1. hexagonal MgPbZnSe$_3$ (P6$_3$mc), P = 6 GPa: r2SCAN conduction-band effective mass 0.54 m₀
2. rhombohedral SrZnGe$_2$O$_6$ (R-3): DD-r2SCANH calculated min. direct gap 6.705 eV